* SiOCH, modeled as methylated amorphous SiO2 with 2.8 Si-CH3 and 1.4 OH per nm², TiCl4 adsorbed, at a gas pressure of 10 Pa, in a 1.45 nm² simulation cell: transition-state theory on rev-vdW-DF2//r2SCAN+rVV10 (remark: not checked against measurements; one patch of a glass that a learned potential made; the slab may have a lower form) log10 of the equilibrium fractional coverage by the intact molecule at 250 °C, ignoring reactions -9.5
* AlN (wurtzite), Y content 8.33% of all cation sites, Y in alternate (0001) layers only, monodomain state, Al44Y4N48 cell at its equilibrium lattice parameters: GGA-PBEsol (remark: not checked against measurements) stiffness tensor element c11 334 GPa, stiffness tensor element c12 137 GPa, stiffness tensor element c13 112 GPa, stiffness tensor element c33 313 GPa, stiffness tensor element c44 98 GPa
* amorphous In-Ga-Zn-O (In:Ga:Zn = 4:2:3), O atom (neighbours Ga at 1.98 Å (which has 6 O), In at 2.06 Å (5 O), In at 2.09 Å (5 O); 3.71 Å from the defect) at an O vacancy holding one H (charge +1; as H on metal; the missing O was bonded to 1 In, 1 Ga and 2 Zn; nearest metals Zn at 1.9 Å, Zn at 2.0 Å, Ga at 2.9 Å, Ga at 3.0 Å and In at 3.7 Å): LAK on r2SCAN geometries (remark: such values missed their lab check; a learned potential made the glass; includes a lasting rearrangement of the glass) C_Q(¹⁷O) 5.29 MHz, EFG asymmetry parameter η 0.69
* the gas-phase dissociation CH2NHMe → CH3NHCH + H, parent molecule: methylaminomethyl radical: B2GP-PLYP-D3(BJ)//ωB97X-D3(BJ) (remark: not checked against measurements) D_0 3.01 eV
* c-boron nitride, interstitial O atom (O_i), q = +1, S = 1/2, n_def = 1 × 10²⁰ cm⁻³, no scattering by free electrons or holes: r2SCAN + T-matrix and Boltzmann transport (remark: this method missed its lab check on dopants that give free carriers; the defect's scattering is probably a little low; leaves out scattering by the defect's spin or reorientation) κL at 200 K 872 W/(m K), κL at 400 K 343 W/(m K), κL at 600 K 269 W/(m K)
* gas-phase reaction AlHI2 → AlHI + I: a collision-limit estimate on ωB97M-V//PBE0-D3(BJ) (remark: not checked against measurements) maximum possible log10 k∞ at 200 °C, k∞ in s⁻¹ -20.0, maximum possible log10 k∞ at 300 °C, k∞ in s⁻¹ -13.6, maximum possible log10 k∞ at 400 °C, k∞ in s⁻¹ -9.1
* gas-phase ion-pair formation e⁻ + BMe2(O2CH) → BMe(O2CH)⁺ + CH3⁻ + e⁻: PBE0-D3(BJ)//ωB97X-D3(BJ) (remark: not checked against measurements) thermodynamic energy threshold E_thr at 0 K 10.60 eV
* one Hf atom on free-standing pristine hexagonal bilayer SiO2: HSE06+rVV10 on r2SCAN+rVV10 geometries (remark: not checked against measurements; a trap on the path costs more to leave; assumes that the spin changes freely) trans-sheet penetration energy barrier measured from the as-landed position 2.29 eV